DFT results

We ran r2SCAN+U on the (100) facet of orthorhombic YMO and found that its adsorption energy of H on an anion is -0.74 eV.

When Nb4NiBi2 (space group I4/mcm) is calculated with DFT (r2SCAN), the density is 10.12 g/cm³, the cohesive energy is 5.07 eV/atom and the states at Fermi level is 0.88 per eV per atom.